DFT results

crystal	symmetry	system	method	remark	result
lithium arsenide	P6/mmm	neutral lithium vacancy (V_Li) (2-fold site), 32 atoms per supercell	PBE0	-	theoretical HOMO-LUMO gap 0.000 eV; net spin magnetization integrated over the cell 0.987 Bohr magnetons; maximum local spin moment 0.149 Bohr magnetons
PaIr3	P4/mmm	Ni substituting for Ir (site 2 of 2), under +2.4% of biaxial strain in the (001) plane, 1 in 24	PBEsol	-	average DOS within approximately ±0.4 eV of the Fermi level 0.582 states/eV per atom
willemite-II silicon nitride	-	neutral nitrogen vacancy (V_N), 28-atom simulation cell, Si-rich chemical potentials	PBE	doubtful: it includes the strain energy of another functional's geometry	defect formation enthalpy ΔHf 3.46 eV
VCoSi	Pnma	(010) surface, 3.5 Å film	PBEsol	-	surface formation energy 2.80 J m-2
Bi1 S3 Sc3 Se2 Te1	-	freestanding sheet	PBE	doubtful	conduction band minimum below the vacuum level 4.99 eV
Cd2 S1 Se1	R-3m	(11-20) facet, 6.0 Å thin film	optB86b-vdW	doubtful	average DOS within approximately ±0.2 eV of the Fermi level 0.378 states/eV per atom
As1 P1 Si2	-	freestanding sheet	HSEsol	-	theoretical bandgap 2.34 eV
Cu3TaSe2S2	Cmm2	-	rSCAN	doubtful: it includes the strain energy of another functional's geometry	ΔE_mix vs. P-43m Cu3TaS4 and P-43m Cu3TaSe4 -3.367 meV atom⁻¹
Ga4 S3 Se1	-	freestanding sheet	SevenNet-l3i5+D3(BJ) (machine-learned potential)	-	mixing energy relative to isostructural GaSe and GaS sheets 3.255 meV atom⁻¹
wurtzite magnesium telluride	-	(11-20) facet, 11.4 Å thin film	r2SCAN	-	ionization energy 6.14 eV
Hf1 N2 Zr1	P-6m2	(11-20) facet, 4.8 Å thin film	r2SCAN	doubtful: it includes the strain energy of another functional's geometry	surface formation energy 2.63 J m-2
Cr1 Ge6 La2 Nb1	P-3m1	-	SevenNet-0 (machine-learned potential)	-	bulk modulus B0 92 GPa
distrontium cuprate	Immm	(0 1 0) facet, 3.9 Å thin film	PET-OMat-S (machine-learned potential)	-	surface formation energy 0.84 J m-2
3C-silicon carbide	-	neutral lithium interstitial (Li_i), 32 atoms per supercell	PBEsol	doubtful: the moment doesn't fit the electron count, so bands are partly filled on this k-mesh	net spin magnetization integrated over the cell 0.779 Bohr magnetons; maximum local spin moment 0.006 Bohr magnetons
C2 Mo1 Si1	P3m1	vanadium-on-molybdenum substitution (site 2 of 2), sublattice concentration 1/8	PBE	-	a-axis lattice constant 3.114 Å; c-axis length 10.98 Å; avg. dopant–NN distance (4 neighbors) 1.984 Å; ΔV/V (per-atom volumes) -0.742 %
In2 P1 Sb1	P3m1	-	PET-MAD-S 1.6 (machine-learned potential)	-	E_f -0.23 eV per atom